- monoclinic ordered W0.25Mo0.75S0.5Te1.5 (space group Pm, monoclinic): PET-MAD-S 1.6 (machine-learned potential) (remark: doubtful: it includes the strain energy of another functional's geometry) E_form -0.39 eV atom⁻¹
- orthorhombic ordered GaP0.25As0.75 (space group Amm2, orthorhombic), neutral phosphorus self-interstitial, 32-atom host supercell, chemical potentials taken from the elemental phases: DFT (PBEsol) E_form 2.97 eV
- α-BiFeO3, titanium-for-iron substitution, 1/6 substitution: DFT (PBEsol) (remark: doubtful: the moment doesn't fit the electron count, so bands are partly filled on this k-mesh) net spin magnetization integrated over the cell 4.378 μB, highest spin moment of any atom 3.428 μB
- trigonal Li5In4 (space group P-3m1, trigonal), (11-20) facet, t_film = 7.1 Å: DFT (PBEsol) D(E) averaged from about 0.2 eV below to about 0.2 eV above EF 0.371 states/eV per atom
- tetragonal ordered Si0.5Ge2.5N4 (space group I-4, tetragonal), neutral germanium vacancy (site 1 of 2), supercell of 28 atoms: DFT (PBEsol) theoretical largest gap near EF 1.356 eV, theoretical HOMO-LUMO gap 0.000 eV
- orthorhombic SnSi2CGe2 (space group Imm2, orthorhombic), (100) facet, t_film = 5.6 Å: DFT-LDA nearest-neighbor distance averaged over all atoms 2.079 Å, distance between the top and bottom atomic planes of the slab 4.559 Å, shortest interatomic distance d_min 1.767 Å
- monoclinic ordered Cd0.75Hg0.25Te0.25S0.75 (space group Cm, monoclinic): SevenNet-l3i5 (machine-learned potential) transverse wave speed cT in a polycrystalline solid 1.562 km s⁻¹, Debye temperature derived from elastic moduli 171.2 K
- Ti2Cl3Br3 (space group Cm), sheet, 1 layer: optB88-vdW (remark: doubtful) ionization potential 5.16 eV
- orthorhombic NiGaS2Br2 (space group Pmm2, orthorhombic), neutral sulfur self-interstitial, supercell of 24 atoms: rVV10 D(E) averaged from about 0.4 eV below to about 0.4 eV above EF 0.287 states/eV per atom, electron spin polarization in an energy window around EF 7.22 %, net spin magnetization integrated over the cell 0.180 μB, highest spin moment of any atom 0.199 μB
- tetragonal PtPdSi (space group I-4m2, tetragonal), gold-for-platinum substitution, 1-in-8 doping, with +3% equibiaxial strain parallel to (001): DFT (PBEsol) lattice parameter a 4.125 Å, unit cell dimension c 5.511 Å, mean distance between the dopant and its 10 nearest neighbours 2.731 Å, relative change in mean atomic volume 0.214 %
- AlInN2 (space group R-3m): HSE06 hybrid DFT theoretical bandgap 3.35 eV; vs experiment: Al0.5In0.5N (alloy, wurtzite, P63mc): optical gap 2.56 eV (film, sputtered on sapphire, degenerate n-type 10^20-10^21 cm-3, Burstein-Moss shifted)
- rhombohedral Zr2W2C3 (space group R3m, rhombohedral), chlorine-for-carbon substitution (site 2 of 3), 1/12 substitution: vdW-DF-C09 D(E) averaged from about 0.4 eV below to about 0.4 eV above EF 0.383 states/eV per atom
- monoclinic ZrO2 (space group P21/c, monoclinic), (010) facet, t_film = 7.9 Å: DFT-LDA ionization potential 4.06 eV
- ZrTi3VN5 (space group I4mm), (110) surface, 4.3 Å film: DFT (PBE) nearest-neighbor distance averaged over all atoms 2.065 Å, distance between the top and bottom atomic planes of the slab 2.304 Å, shortest interatomic distance d_min 2.029 Å
- rhombohedral SnZnS2 (space group R3m, rhombohedral), free-standing 2D crystal, number of layers: 2: GLLB-SC conduction-band effective mass 0.61 mₑ
- rhombohedral Bi, (0001) facet, t_film = 15.5 Å: MACE-MPA-0 (machine-learned potential) E_surf 0.16 J/m2; vs experiment: Bi (phase not stated): mean surface energy 0.5 J/m² (513 K)